Computed values

Calculations on a freestanding 0.76-nm-thick (100)-oriented thin film of rhodium in Fm-3m (4 atomic layers, with 6.9 F atoms/nm² adsorbed in an ordered layer on the top face, 300 K, current along [001]) with RPBE on rescaled r2SCAN geometries (remark: not checked against measurements; functionals differ widely on its moments) yield a ballistic conductance per unit width at E − E_F = -0.2 eV of 17.0 G₀/nm, a ballistic conductance per unit width at E − E_F = -0.1 eV of 16.1 G₀/nm, a ballistic conductance per unit width at E − E_F = +0.1 eV of 13.6 G₀/nm and a ballistic conductance per unit width at E − E_F = +0.2 eV of 13.0 G₀/nm.